Task: estimate the HSE06 ΔSCF on r2SCAN+rVV10 geometries result for a Cl atom (bonded to Ta, and to Hf of the surface) of intact adsorbed TaCl5 on HfO<sub>2</sub>(-111) (monoclinic, fluorinated, F coverage 18.3 nm⁻²) (adsorbed at an areal density of 0.76/nm²) (remark: not checked against measurements; the surface is metastable, as it has a lower form; partly dissociated, with a bond stretched by over 18%; a bond of the surface opens).
Answer: core-level Cl 2p3/2 binding-energy shift (relative to Cl bonded to Ta in gaseous TaCl5, a mean over 5 such atoms) 0.26 eV